Simulation summary

According to r²SCAN, CaCuS2 (P4/mmm) has a K0 of 68 GPa.

According to PET-OMat-S (machine-learned potential), K5Cd2As3 (I4/mmm) has a K0 of 21 GPa.